LaAg3In2 (C2/m) was studied in DFT-r2SCAN, where its 5d orbital population per La atom (occupied states) equals 2.2, its mean energy of the filled lanthanum 5d states measured from the Fermi level equals -2.14 eV, its 4f orbital population per La atom (occupied states) equals 0.1, its mean energy of the filled lanthanum 4f states measured from the Fermi level equals -1.80 eV, its 4d orbital population per Ag atom (occupied states) equals 9.8 and its mean energy of the filled silver 4d states measured from the Fermi level equals -5.08 eV.
Y2BiF11 (Ibam) was studied in r²SCAN shifted to the HSE06 gap, where its n(0) equals 1.53, its ion-clamped dielectric constant equals 2.36, its refractive index at a wavelength of 589 nm equals 1.56, its long-wavelength refractive-index anisotropy equals 0.066, its birefringence at 589 nm equals 0.070 and its Abbe's number equals 29.